Simulation summary

Q: What does MS-PBEl give for Fe3 O1 Pd1 (space group Pm3̄m) (constrained to the Fe₃PdN lattice)?
A: The density of states within about 0.2 eV of the Fermi energy is 0.729 states/eV per atom, the spin polarisation near the Fermi level is -74.76 % and the largest on-site spin moment is 2.679 Bohr magnetons.

Task: estimate the HSE06 result for Cd3 S2 Te2 Zn1 (space group R3m).
Answer: average electron effective mass 0.14 m0

Task: estimate the PBEsol result for Mg2 Sc1 Zn6 (space group P6/mmm) (constrained to the Mg₂TiZn₆ lattice).
Answer: electrical resistivity at 300 K 17.8 μΩ cm

Q: What does PBEsol give for Al1 Ta1 Zr4 (space group Amm2)?
A: The formation energy is -0.11 eV per atom.